DFT results

When the first intermediate in the aqueous cleavage of the Si-O bond of Si(OH)2-O in the ring Si(OH)2O(Si(OH)2O) (a cluster model of strained SiO2) by water (3 further explicit waters, in pure water, associative path; at this point: adduct) is calculated with B3LYP-D4/C-PCM, the Si-O bond distance (bond to the leaving group) is 1.700 Å.

We ran ωB97M-V//r²SCAN+rVV10 with a CCSD(T) cluster correction on the reaction CH3* → CH2* + H* (decomposition of an adsorbed fragment; the group's H moves to a surface C atom that is bonded to its site) at the two atoms of one dimer (C-CH3 and bare C) on otherwise H-covered diamond(001)-2×1 (1.01 nm² surface cell) (remark: r2SCAN+rVV10 missed its lab check on barriers) and found that its energy barrier is 1.69 eV and its E_a,rev is 1.98 eV.

We ran r²SCAN on r²SCAN+rVV10 geometries on an N atom (bonded to 2 H and C, and to Ru of the surface; donating an H bond to O) of intact adsorbed BuNH2 on Ru(0001) with one hcp-bound O atom per four top-layer Ru atoms (2×2 periodicity) (surface coverage 0.99 nm⁻²) and found that its ground-state q_Bader(N) is -1.18 e, its N Bader charge (core-hole state, incl. hole charge) is -1.27 e and its change in adsorbate Bader electron population from the ground state to the core-hole state (overestimates electron transfer) is 0.38.

When an O atom (bonded to 1 In and 3 Zn; 3.23 Å from the defect) at an O vacancy (charge 0; the missing O was bonded to 2 In and 1 Ga; nearest metals Ga at 1.5 Å, In at 1.8 Å, Zn at 3.2 Å, In at 3.3 Å and Zn at 3.4 Å) in amorphous In-Ga-Zn oxide (In:Ga:Zn = 5:1:6) is calculated with DFT (r2SCAN) (remark: not checked against measurements; a learned potential made the glass; includes a lasting rearrangement of the glass; with the core hole its sign may differ), the ΔE_B(O 1s, initial state) with respect to the pristine-film O average is -0.02 eV and the change in the atom's initial-state O 1s binding energy on introducing the defect is -0.18 eV.

When a Ga atom (bonded to 4 O; 3.37 Å from the defect) at interstitial H (charge -1; as a hydroxyl; nearest metals Ga at 2.5 Å, Ga at 2.5 Å, Ga at 2.7 Å, Ga at 3.0 Å and Ga at 3.1 Å) in amorphous indium-gallium oxide (1:5 In:Ga) is calculated with DFT (r2SCAN) (remark: such values missed their lab check; a learned potential made the glass; metals trap two of the electrons, and in HSE06 such forms are almost never as stable as charge +1; includes a lasting rearrangement of the glass), the gallium-71 quadrupolar coupling C_Q is -14.1 MHz and the EFG asymmetry parameter η is 0.53.

We ran r²SCAN ΔSCF on B on Si's site next to O on N's site in beta-Si3N4 (P63/m) (charge 0, on the N site with 3 Si at 1.73 Å, atom: Si with 1 O at 1.65 Å and 3 N at 1.73 Å, 1.6 Å from the defect) (remark: such values missed their lab check; the frozen core may make Si's shifts 10 to 20% too large) and found that its ΔE_B(Si 2p) relative to the perfect crystal is 0.31 eV, its initial-state term of ΔE_B(Si 2p) (defective minus perfect crystal) is 0.19 eV and its core-hole screening component of the silicon 2p XPS chemical shift vs. the defect-free crystal is 0.12 eV.

When the reaction O-Hf(MeCp)2(OMe)* + H2O → O-Hf(MeCp)(OH)(OMe)* + MeCpH (co-reactant's ligand exchange; following O-H* + Hf(MeCp)2Me(OMe) → O-Hf(MeCp)2(OMe)* + CH4; the grafted Hf is bonded to one O of the surface) on α-cristobalite SiO2(101) terminated by 4.9 non-geminal single silanol groups per nm² (1.63 nm² surface cell) is calculated with rev-vdW-DF2//r²SCAN+rVV10 (remark: r2SCAN+rVV10 missed its lab check on barriers; a higher saddle may lie on the way), the activation energy from the adsorbed state is 1.13 eV, the E_TS relative to separated reactants is 0.43 eV, the ΔE‡_rev (adsorbed products) is 0.81 eV and the overall activation energy, largest rise from any state to a later one, with desorption included is 1.13 eV.

When Y substituting for Hf at the 180° domain wall on (010) in ferroelectric orthorhombic (Pca2_1) Hf0.5Zr0.5O2 (with the tetragonal pattern kept and the polar layers in register, cations ordered in planes that alternate along c, at +1% biaxial strain across the polar axis, charge -1, defect at (0, 0, 0) of the non-polar parent's cell, one defect per 53 Å² of wall, wall moving with oxygen staying in its cation tetrahedron) is calculated with r²SCAN+rVV10 (remark: not checked against measurements; uncorrected for its images' field, which can attract the wall), the highest overall energy barrier for domain-wall motion past the defect in the easier direction is 0.303 eV and the overall migration barrier of the domain wall past the defect in the harder direction is 0.308 eV.